Calculated properties

[PBE] Mn2SSe in P-6m2, No. 187: calculated electronic band gap = 0.00 eV
[r2SCAN+rVV10] LiNaO6Ta2 in Pmm2, No. 25 (remark: doubtful): harmonic average of the effective mass of holes over crystal directions = 1.702 m_e
[PBEsol] HfSiC2 in Cm, +4.5% shear strain between [010] and [100]: average nearest-neighbour interatomic distance = 1.957 Å, shortest bond length from Hf to its first coordination sphere = 2.104 Å, maximum first-shell Hf–neighbour separation r_max = 2.221 Å
[MACE-MPA-0 (machine-learned potential)] Hf2SSeSi2 in P4mm, No. 99 (remark: without LO-TO splitting): highest Γ-point phonon frequency = 295 cm^-1